Calculated properties

Ba2AgAl [R3m, rhombohedral] by r2SCAN+rVV10 (remark: doubtful: it includes the strain energy of another functional's geometry) → ΔH_f -0.2 eV atom⁻¹
WNi3 [Pmmn, orthorhombic] by PBEsol → calculated VBM–CBM gap 0.0 eV
Pt2S2SeTe [P1], P1 order with 50% unlike pairs by rev-vdW-DF2 → calculated density 8.803 g/cm^3, mean nearest-neighbor separation 2.485 Å, cell parameter a 6.369 Å, b 6.395 Å, c-axis length 7.514 Å
HfGe [Pnma, orthorhombic] by PET-OMat-S (machine-learned potential) → G_Hill 54.50 GPa, Young's modulus E in the Hill approximation 142.4 GPa, Poisson's ratio (Hill) 0.307, longitudinal wave speed c_L in a polycrystal 4.172 km s⁻¹, transverse elastic wave velocity in the polycrystal 2.202 km s⁻¹, Debye temperature Θ_D from the average sound velocity 276.9 K
TiTaCu5Pt [Pmm2, orthorhombic], -3.6% biaxial strain parallel to (001) by PET-MAD-S 1.6 (machine-learned potential) → volume per atom 13 Å^3/atom
In5AlN4As2 [P3m1] by PET-OMAD-S (machine-learned potential) → compression modulus 92 GPa
Li2Ga2O3Te [C2] by SevenNet-0 (machine-learned potential) → lowest zone-center optical phonon frequency (negative if imaginary) 38.14 cm^-1
ZrSn2PtSe8 [P2/m], at 3 GPa by rev-vdW-DF2 → calculated VBM–CBM gap 0.0 eV
Sr2CaSn3O9 [Pm, monoclinic] by rigid-ion Morse (force field) → volume per atom 13 Å^3/atom
YIn4 [P2_1/m, monoclinic] by PBEsol → lowest zone-center optical phonon frequency (negative if imaginary) 29.96 cm^-1
In2Al4As5P [P3m1, trigonal] by SOGGA → calculated E_g^dir 0.783 eV
MnCo4Ni4 [I4/mmm, tetragonal] by PBEsol → C13 171.7 GPa, C33 274.3 GPa, C44 154.7 GPa, maximum site-projected spin moment 2.923 μ_B, Poisson's ratio (Hill) 0.294, longitudinal wave speed c_L in a polycrystal 6.105 km s⁻¹